Computed values

In2GaBP4 in #6, As_P (site 4 of 4), 1 in 16
functional: HSE06 hybrid DFT
substitution energy: -0.3 eV

Hf2Nb2VC5 in #166, Mo_Nb, 1 in 8
functional: r2SCAN+D3(BJ)
substitution energy: 1.4 eV

In2Ti2O7 in #12, H_O (2-fold site), 1 in 21
functional: HSE06 hybrid DFT
remark: doubtful: it includes the strain energy of another functional's geometry
substitution energy: 5.3 eV

Bi2Si3O9 in #176, H_O (next to 2 Si), 1 in 18
functional: DFT (PBEsol)
substitution energy: 6.4 eV

Pd2InSb in P-6m2, Ga substituting for Sb, 1 in 8
functional: DFT (PBEsol)
remark: doubtful
substitution energy: 0.1 eV

NaInSe2 in R-3m, Hg substituting for In, 1 in 7
functional: DFT-LDA
remark: doubtful: it includes the strain energy of another functional's geometry
substitution energy: 1.8 eV

Hf2Ge in #140, Pd_Hf, 1 in 16
functional: DFT (PBEsol)
substitution energy: 1.3 eV

Co2FeAl in #225, Ru_Fe, 1 in 8
functional: HSE06 hybrid DFT
remark: doubtful: it includes the strain energy of another functional's geometry
substitution energy: 0.1 eV

GeBi4STe6 in P-3m1, Cl substituting for Te (site 3 of 3), 1 in 18
functional: DFT-LDA
substitution energy: -0.5 eV

Pb3SnSe2Te2 in #1, Bi_Te (next to 4 Pb and 2 Sn), 1 in 8
functional: r2SCAN meta-GGA
remark: doubtful: it includes the strain energy of another functional's geometry
substitution energy: 1.5 eV

CaY2Se4 in #10, P_Se (5-fold site), 1 in 16
functional: HSE06 hybrid DFT
remark: doubtful: it includes the strain energy of another functional's geometry
substitution energy: 2.8 eV

ordered AlP0.5Sb0.5 in #122, As_Sb, 1 in 16
functional: DFT (PBEsol)
substitution energy: -0.6 eV

B2 CoSi, Au_Co, 1 in 16
functional: r2SCAN meta-GGA
substitution energy: 4.0 eV

A15 V3Pd, Cd_V, 1 in 24
functional: MACE-MPA-0 (machine-learned potential)
substitution energy: 1.1 eV

NbRhAs2 in #62, Co_Rh, 1 in 8
functional: r2SCAN+rVV10
substitution energy: 0.8 eV

CsCl-type IrAl, Ni_Ir, 1 in 16
functional: r2SCAN meta-GGA
remark: doubtful
substitution energy: 0.9 eV